DFT results

[QSGW] HgZn2S2Te (space group P3m1): theoretical E_g (direct) = 1.214 eV
[TASK] ordered GeSe0.5Te0.5 (space group R3m): theoretical E_g (direct) = 1.463 eV
[HSE] InAlN2 (space group R-3m), +2.4% biaxial strain in the (0001) plane: theoretical E_g (direct) = 3.075 eV; vs experiment: Al0.5In0.5N (alloy, wurtzite, P63mc): optical gap 2.56 eV (film, sputtered on sapphire, degenerate n-type 10^20-10^21 cm-3, Burstein-Moss shifted)
[r²SCAN] SnSb2Te4 (space group R-3m), -0.5% [1-100] uniaxial strain: theoretical E_g (direct) = 0.422 eV